HSE06 predicts that a 2D form of PbFI (-1.5% in-plane biaxial strain) has an electron affinity of 3.88 eV.
r2SCAN predicts that a sheet of Ge2PBr (+1% biaxial strain in its plane) has an electron affinity of 4.29 eV.
LDA predicts that a 2D form of PtSSe (-1.5% in-plane biaxial strain) has an electron affinity of 4.60 eV.
PBE gives a 2D form of stannous selenide (+0.75% in-plane biaxial strain) an electron affinity of 3.51 eV.
PBE gives a 2D form of germanium(II) sulfide an electron affinity of 3.34 eV.
PBE gives a 2D form of AgCuI$_2$ an electron affinity of 3.41 eV.
PBEsol+D3 gives a sheet of CdI2 an electron affinity of 3.80 eV.
HSE06@PBE gives a 2D form of GeSb$_2$Se$_4$ (remark: doubtful) an electron affinity of 5.37 eV.
HSE06 gives a sheet of Cd2AsBr (remark: doubtful) an electron affinity of 4.34 eV.
LDA predicts that a 2D form of Ge$_2$SSe (+2% in-plane biaxial strain) has an electron affinity of 3.69 eV.
PBE gives a 2D form of Pt$_4$SeS$_7$ (+2% in-plane biaxial strain) (remark: doubtful) an electron affinity of 4.81 eV.
AM05 predicts that a 2D form of ScSbSe$_2$Te (remark: doubtful) has an electron affinity of 4.10 eV.
PBEsol predicts that a 2D form of CdMg$_3$O$_4$ (remark: doubtful) has an electron affinity of 3.13 eV.
PBE predicts that a 2D form of BiSbSeTe$_2$ (remark: doubtful) has an electron affinity of 4.54 eV.
r²SCAN+D3(BJ) predicts that a 2D form of Bi$_2$Sb$_2$Te$_3$Se$_3$ (+0.8% in-plane biaxial strain) has an electron affinity of 4.93 eV.
r2SCAN predicts that a 2D form of GeSnSe$_4$ has an electron affinity of 5.48 eV.